{"formula": "Sr3Zn2Si4", "sg": "C2/m, monoclinic", "xc": "r2SCAN", "shear modulus μ [GPa]": 47.8, "modulus of elasticity [GPa]": 113, "Poisson's ratio (μ)": 0.18, "ρ [g cm⁻³]": 3.99, "inverse volume compressibility [GPa]": 57.8, "universal anisotropy index A^U": 0.26}
{"formula": "ScPd5Si", "sg": "P4/mmm, tetragonal", "xc": "r2SCAN", "shear modulus μ [GPa]": 69.6, "modulus of elasticity [GPa]": 184, "Poisson's ratio (μ)": 0.32, "ρ [g cm⁻³]": 9.29, "inverse volume compressibility [GPa]": 170, "universal anisotropy index A^U": 0.38}